Crystal & Symmetry & System & Functional & Remark & Result \\
\hline
Li$_{4}$CoZnIn$_{2}$ & R3m & (10$\bar{1}$0) biaxial strain, ε = +1.6% & PBEsol & - & near-Fermi-level density of states (DOS, window half-width ≈ 0.2 eV) 0.468 states/eV per atom; E$_{strained}$ − E$_{unstrained}$ 2.736 meV per atom; mean in-plane normal stress in the tension-positive convention 1.697 GPa \\
Ga$_{3}$P$_{2}$N & Cmc2$_{1}$ & - & MACE-MPA-0 (machine-learned potential) & - & volume per atom 17.3 Å³/atom \\
Zr$_{3}$Si$_{3}$N$_{8}$ & R3 & - & PET-OMAD-S (machine-learned potential) & without LO-TO splitting & highest-frequency Γ mode without LO–TO splitting 878 cm-1 \\
SrZrPd2Bi2 & R3m & -0.5% uniaxial strain along [1-100] & PBEsol & - & lattice constant c 23.96 Å; D$_{calc}$ 9.041 g/cm³; mean nearest-neighbor separation 2.758 Å; shortest Pd–neighbor distance in the first coordination shell 2.607 Å; largest Pd–ligand distance in the first coordination shell 3.135 Å; mean lateral strain ε$_{lat}$ 0.184 % \\